Calculated properties

Ta3Re2B2 in Cmmm / r2SCAN / volume 13.1 Å³/atom
BiAl3Ga2Sb3As in P1 / r2SCAN / calculated band gap 1.03 eV